HgBe2Te3 (Pmn21), interstitial H by r2SCAN+rVV10, against HSE06's band edges → defect's donor level, below the conduction-band bottom 1.30 eV, defect's acceptor level, above the valence-band top 0.25 eV, defect's deepest level, from the nearer band edge 0.25 eV, formation energy of interstitial H⁺ at the valence-band top 1.49 eV
Cu2MgSnSe4 (I-4), interstitial H by a hydrogen-like model (on r2SCAN's band mass) (remark: a hydrogen-like estimate) → defect's donor level, below the conduction-band bottom 0.01 eV, defect's deepest level, from the nearer band edge 0.01 eV
eulytine (Bi$_4$Si$_3$O$_{12}$), interstitial Na atom by r2SCAN, against HSE06's band edges → defect's donor level, below the conduction-band bottom 1.18 eV, defect's deepest level, from the nearer band edge 1.18 eV
Zn$_3$Ga$_4$Al$_3$Ge$_3$N$_{13}$ (No. 20), C incorporated on the N sublattice by r2SCAN, against HSE06's band edges → defect's donor level, below the conduction-band bottom 3.09 eV, defect's deepest level, from the nearer band edge 1.55 eV, dopant acceptor level above the valence-band top 1.55 eV
Be$_2$Si$_2$SbAs$_3$ (No. 5), interstitial H atom by r2SCAN, against HSE06's band edges → defect's donor level, below the conduction-band bottom 0.86 eV, defect's acceptor level, above the valence-band top 0.54 eV, defect's deepest level, from the nearer band edge 0.54 eV, formation energy of interstitial H⁺ at the valence-band top 1.47 eV
Zn$_3$BeTe$_4$ (No. 186), interstitial H atom by r2SCAN+rVV10, against HSE06's band edges → defect's donor level, below the conduction-band bottom 1.87 eV, defect's acceptor level, above the valence-band top 0.75 eV, defect's deepest level, from the nearer band edge 0.75 eV, formation energy of interstitial H⁺ at the valence-band top 1.43 eV
K$_2$CuAs (No. 63), Ni incorporated on the Cu sublattice by r2SCAN, against HSE06's band edges → defect's donor level, below the conduction-band bottom 1.45 eV, defect's acceptor level, above the valence-band top 1.51 eV, defect's deepest level, from the nearer band edge 0.41 eV, peak energy of the acceptor's emission 1.19 eV, defect's classical barrier to capture 1.41 eV
Be$_3$SeS$_2$ (No. 31), interstitial H atom by r2SCAN, against HSE06's band edges → defect's donor level, below the conduction-band bottom 1.77 eV, defect's acceptor level, above the valence-band top 1.37 eV, defect's deepest level, from the nearer band edge 1.37 eV, formation energy of interstitial H⁺ at the valence-band top 1.39 eV